Crystal & Symmetry & Case & Method & Remark & Result & measured \\
\hline
Ti$_3$Fe$_2$Pd & P4/mmm, tetragonal & - & EAM (force field) & - & second-order elastic constant C$_{44}$ 89.67 GPa; Poisson's ratio (Hill) 0.370; longitudinal wave velocity of the polycrystalline aggregate 5.297 km/s; transverse elastic wave velocity in the polycrystal 2.403 km/s; elastic-constant Debye temperature T$_D$ 327.6 K & - \\
NaBi2TaO6 & R3 & R3 order with 100% unlike pairs & HSE & - & calculated band gap 4.4 eV & - \\
LiSr$_2$CuO$_4$ & P4/mmm, tetragonal & same cell size and shape as LiSr$_2$AgO$_4$ & GGA-PBEsol & - & polycrystalline shear modulus in the Voigt-Reuss-Hill approximation 41.14 GPa; Young's modulus (Voigt–Reuss–Hill average) 105.0 GPa; second-order elastic constant C$_{11}$ 207.5 GPa; second-order elastic constant C$_{12}$ 15.02 GPa; second-order elastic constant C$_{13}$ 24.29 GPa; second-order elastic constant C$_{33}$ 162.1 GPa & - \\
CaCdPH & P6$_3$mc, hexagonal & +2% (0001) biaxial strain & DD-RSH-CAM & - & calculated minimum direct energy gap 2.020 eV & - \\
TiCo$_2$CuAl$_2$ & Amm2, orthorhombic & - & r²SCAN & - & crystal density 6.372 g/cc; mean nearest-neighbor separation 2.476 Å; a-axis lattice constant 2.881 Å; lattice constant b 4.102 Å; unit-cell edge length c 12.49 Å; ⟨d$_{NN}$⟩ (Cu site, 8-fold coordination) 2.541 Å & - \\
Ta2Mo2S7Te & P3m1 & - & HSE06+D3(BJ) & - & density of states within about 0.4 eV of the Fermi energy 0.287 states/eV per atom & - \\
Yb$_3$InC & Pm$\bar{3}$m, cubic & uniaxial [111] strain of -1.5% & GAM & - & average volume per atom 26 Å³/atom & - \\
BeIn$_2$SiN$_4$ & I$\bar{4}$2m, tetragonal & - & MS1 & - & hole effective mass m$_h$* harmonically averaged over directions 0.417 m0 & - \\
rhenium triboride (ReB$_3$) & R$\bar{3}$m, rhombohedral & - & PET-OMat-S (machine-learned potential) & - & average volume per atom 9 Å³/atom & - \\
Mg$_2$PbF$_6$ & P$\bar{3}$1m, trigonal & - & PET-MAD-S 1.6 (machine-learned potential) & without LO-TO splitting & maximum zone-center phonon frequency (no LO-TO splitting) 459 cm⁻¹ & - \\
Cd3HgSe4 & R3m & - & r²SCAN & - & effective mass of electrons 0.05 m0 & - \\
Ag8Al & I4/mmm & - & PET-OMAD-S (machine-learned potential) & - & polycrystalline shear modulus in the Voigt-Reuss-Hill approximation 38.40 GPa; Young's modulus (Voigt–Reuss–Hill average) 103.6 GPa; second-order elastic constant C$_{11}$ 174.4 GPa; second-order elastic constant C$_{12}$ 71.29 GPa; second-order elastic constant C$_{13}$ 96.93 GPa; second-order elastic constant C$_{33}$ 146.3 GPa & - \\
GdPdSn$_2$ & P4/nmm, tetragonal & - & r²SCAN & - & net magnetization 1.8 μ_B/atom & - \\
Pb$_2$HfTiO$_6$ & P4/mmm, tetragonal & P4/mmm site ordering, fraction of unlike pairs = 33% & HSE & - & crystal density 9.311 g/cc; mean nearest-neighbor separation 2.137 Å & - \\
CoAg$_4$Cu$_3$ & P3m1, trigonal & - & LDA & - & net magnetization 0.2 μ_B/atom & - \\
Ni$_2$Pd$_4$Cu$_3$In$_3$ & P3m1, trigonal & - & WC & - & density of states within about 0.4 eV of the Fermi energy 0.575 states/eV per atom & - \\
Ta$_2$SnS$_4$Se$_2$ & P3m1, trigonal & +2.4% (0001) biaxial strain & rev-vdW-DF2 & - & average volume per atom 22 Å³/atom & - \\
rock-salt zirconium(III) nitride & - & - & rev-vdW-DF2 & - & incompressibility 261 GPa & bulk modulus = 248 GPa \\
PtZrSe3Te & Pm & +0.75% uniaxial strain along [001] & r²SCAN+rVV10 & - & distance from Pt to its farthest first-shell neighbor 2.702 Å; ⟨ε$_⊥$⟩ -0.215 % & - \\
Ge$_4$Sb$_2$S$_7$ & R$\bar{3}$m, rhombohedral & - & rev-vdW-DF2 & doubtful & hole effective mass m$_h$* harmonically averaged over directions 0.210 m0 & - \\
TiMnO4 & P21/c & +2% biaxial strain in the (001) plane, other dimensions held & r²SCAN & - & mean nearest-neighbor separation 1.910 Å; smallest first-neighbour distance of manganese 1.896 Å; distance from Mn to its farthest first-shell neighbor 1.953 Å & - \\
Pb$_2$CdSnS$_4$ & R$\bar{3}$m, rhombohedral & same cell size and shape as Pb$_2$CdSnSe$_4$ & HSE & - & calculated minimum direct energy gap 1.057 eV & - \\
C$_{10}$H$_4$F$_3$NO$_2$S & P2$_1$/c, monoclinic & pressurized to 8 GPa & HSE06+D3(BJ) & - & calculated band gap 3.6 eV & - \\
HfWN & P4/nmm, tetragonal & - & LDA & - & average volume per atom 13 Å³/atom & - \\